First-principles data

According to DD-r²SCAN, Ba substituting for Hf next to F substituting for O (Ba_Hf–F_O) in monoclinic HfO2 (3-fold Hf-coordinated O site, mean distance 2.08 Å, total magnetic moment 1 μB for q = +2 and 0 μB for q = +1) (remark: such barriers missed their lab check, and real ones can be far lower) has a height of the crossing point above the initial-state minimum in the configuration coordinate diagram, electron capture at q = +2 of 2.46 eV. At the HISS level, S substituting for N next to Sn substituting for Ga (S_N–Sn_Ga) in GaN (total spin moment of 0 μB in the +2 charge state and 1 μB in the +1 charge state, with a metastable structure in the +2 charge state) (remark: the pair isn't bound at some charges; such barriers missed their lab check, and real ones can be far lower) shows a classical hole-capture energy barrier from the crossing of the configuration-coordinate curves, initial charge +1 of 2.38 eV.